According to LDA, intermetallic Rh5Fe (P4/mmm) (at 15 GPa) (remark: not the ground state) has a magnetic moment of 0.24 μB/atom. At the r2SCAN level, SiMnSe4 (C2/m) (on the lattice of TiMnSe4) shows a magnetic moment of 0.49 μB/atom. According to r2SCAN, KMnVF6 (P312) (-3% biaxial strain in the (0001) plane) has a magnetic moment of 0.78 μB/atom. According to BEEF-vdW, IrCo4Ni2 (R3m) (-3% biaxial strain in the (0001) plane, other dimensions held) has a magnetic moment of 1.16 μB/atom. At the TASK level, Fe3B2 (P4/mbm) shows a magnetic moment of 1.45 μB/atom. According to HSE06, La2CrRu3P4 (lanthanum chromium ruthenium phosphide) (P-4m2) has a magnetic moment of 0.34 μB/atom. According to r2SCAN+rVV10, intermetallic MnPtCoAl (F-43m) has a magnetic moment of 1.25 μB/atom. According to PBEsol, HfFe2O (hafnium iron oxide) (Cmmm) (spins 120° spiral) has a magnetic moment of 0.00 μB/atom.